DFT results

DFT (r2SCAN) predicts that Cu (Fm-3m, No. 225) (under uniaxial tension along [211], all other stress components relaxed) (remark: this method missed its lab check; in r2SCAN an instability sets in before the peak) has an ideal tensile strength (first peak of the true stress) of 15.0 GPa and a ratio of the ideal strength to the Young's modulus of 0.094.